Computed values

Within PBEsol+U, Na4MoWO8 (F-43m) is found to have a harmonic average of the effective mass of holes over crystal directions of 4.917 m_e. Bi4 I1 Na1 O6 (P6/mmm, #191) was studied in r²SCAN (remark: doubtful), where its harmonic average of the effective mass of holes over crystal directions equals 1.342 m_e. Within WC, La1 O8 Sc1 Ta2 (C222, #21) (remark: doubtful) is found to have a harmonic average of the effective mass of holes over crystal directions of 1.963 m_e. Al2 As1 K4 Na2 P3 (Cm, #8) was studied in GGA-PBE (remark: doubtful), where its harmonic average of the effective mass of holes over crystal directions equals 2.677 m_e. S1 Se1 Sn1 (P3m1, #156) was studied in PBE+D3(BJ), where its harmonic average of the effective mass of holes over crystal directions equals 0.743 m_e. Al1 As1 Ga1 Sb1 (I212121, #24) was studied in optB88-vdW, where its harmonic average of the effective mass of holes over crystal directions equals 0.095 m_e and its mixing energy relative to GaAlAs2 and GaAlSb2 in the P-4m2 structure equals 15.31 meV atom⁻¹. A sheet of 3R-MoS2 (R3m) (4 layers) was studied in non-SCC DFTB+LJ (tight binding), where its harmonic average of the effective mass of holes over crystal directions equals 0.585 m_e. Al2 Ga1 In1 N4 (Cm, #8) was studied in r²SCAN, where its harmonic average of the effective mass of holes over crystal directions equals 0.619 m_e, its maximum zone-centre phonon frequency ω_max of the modelled cell equals 727.2 cm⁻¹ and its mixing energy relative to In3GaN4 and Al3GaN4 in the Cm structure equals 53.51 meV atom⁻¹. Al1 N3 Sc2 (P21/m, #11) was studied in LDA (remark: doubtful: the gap is so narrow that the bands may be inverted), where its harmonic average of the effective mass of holes over crystal directions equals 0.431 m_e. Within r²SCAN+rVV10, an isolated sheet of Cd1 H2 O2 (P-3m1, #164) (3 layers) (remark: doubtful) is found to have a harmonic average of the effective mass of holes over crystal directions of 1.076 m_e. Bi3 O4 Sc1 Se2 (Amm2, #38) was studied in GGA-PBEsol, where its harmonic average of the effective mass of holes over crystal directions equals 0.677 m_e and its maximum zone-centre phonon frequency ω_max of the modelled cell equals 556.7 cm⁻¹. Within GGA-PBEsol, La8 O4 S7 Se1 (P1, #1) (remark: doubtful) is found to have a harmonic average of the effective mass of holes over crystal directions of 0.867 m_e. An isolated sheet of 2H-SnS2 (P-3m1, #164) (2 layers) was studied in LDA, where its harmonic average of the effective mass of holes over crystal directions equals 0.412 m_e. F4 Ge1 Pb1 (P21, #4) was studied in rVV10 (remark: doubtful), where its harmonic average of the effective mass of holes over crystal directions equals 3.274 m_e. Within LDA, O7 P1 Sc3 (R3m, #160) is found to have a harmonic average of the effective mass of holes over crystal directions of 2.916 m_e. La2AlGaO6 (C2/m) was studied in GGA-PBEsol (remark: doubtful), where its harmonic average of the effective mass of holes over crystal directions equals 1.492 m_e. As3 Cd2 P1 (C2, #5) was studied in r²SCAN (remark: doubtful), where its harmonic average of the effective mass of holes over crystal directions equals 0.219 m_e. Within GGA-PBEsol, Al1 In1 Mg1 O4 (R3m, #160) is found to have a harmonic average of the effective mass of holes over crystal directions of 2.507 m_e, a G_VRH of 67.34 GPa, a polycrystalline Young's modulus (Hill) of 178.1 GPa, a C11 of 255.5 GPa and a C12 of 132.2 GPa. WMoTe4 (Cm) was studied in PBE+D3(BJ), where its harmonic average of the effective mass of holes over crystal directions equals 1.448 m_e, its G_VRH equals 36.38 GPa, its polycrystalline Young's modulus (Hill) equals 87.21 GPa and its Poisson's ratio (Voigt–Reuss–Hill average) equals 0.199. Ge1 Hf1 N8 Si4 (I-4, #82) was studied in GFN1-xTB (tight binding) (remark: doubtful), where its harmonic average of the effective mass of holes over crystal directions equals 6.497 m_e. A sheet of Sn3GeSSe7 (Pm) (1 layer) was studied in LDA, where its harmonic average of the effective mass of holes over crystal directions equals 0.338 m_e. Within rev-vdW-DF2, a sheet of BN (Fmm2) (2 layers) is found to have a harmonic average of the effective mass of holes over crystal directions of 0.675 m_e. CaTe2 (Pa-3) was studied in GLLB-SC, where its harmonic average of the effective mass of holes over crystal directions equals 1.337 m_e. Ag2 Cl2 Cs1 I1 (P21/m, #11) was studied in GGA-PBEsol (remark: doubtful), where its harmonic average of the effective mass of holes over crystal directions equals 1.793 m_e.